DFT results

Crystal  Case  Functional  Remark  Length of the new Si-Cl bond in the product [Å]  Length of the new Si-H bond in the product [Å]
Cl-Si(100) surface (2×1, 1 Cl on each dimer atom)  etch step (*Ge)(*Si)SiCl2 + HCl(g) → (*Ge)SiCl3 + *SiH (HCl breaking the Si-Si back bond; once the site has reacted with 1 Cl2; Ge in place of one of the site's Si neighbours), periodic slab with a lateral area of 1.18 nm²  r2SCAN+rVV10  includes the strain of a crowded layer  2.04  1.49